## CdZnSe2 (space group P3m1), Al on Zn's site, in the growth that favours it most
r2SCAN+rVV10 with HSE06 band edges results
formation energy with Fermi level in mid gap: -0.29 eV

## zinc-blende ZnTe, Ta on the Zn site, under the most favorable growth conditions for the defect
r2SCAN+rVV10 with HSE06 band edges results
formation energy with Fermi level in mid gap: 2.65 eV